{"formula": "germanium", "sg": "Fd-3m", "case": "Te on Ge's site at the perfect screw dislocation, Burgers vector 1/2⟨110⟩, line along ⟨110⟩, core structure: glide set, reconstructed with a double period, one defect per 16.1 Å of line", "xc": "r2SCAN", "nearest-neighbour distance of Te in the bulk, charge state +2 [angstrom]": 2.72, "Lowdin charge of Te, bulk defect in charge state +2 [e]": 0.38}
{"formula": "GaSb", "sg": "F-43m", "case": "Te on Sb's site at the Sb core of the 90° Shockley partial, Burgers vector 1/6⟨112⟩, line along ⟨110⟩, glide plane (111), core structure: glide set, with the double-period reconstruction, one defect per 17.3 Å of line", "xc": "r2SCAN", "nearest-neighbour distance of Te in the bulk, charge state +1 [angstrom]": 2.76, "Lowdin charge of Te, bulk defect in charge state +1 [e]": 0.28}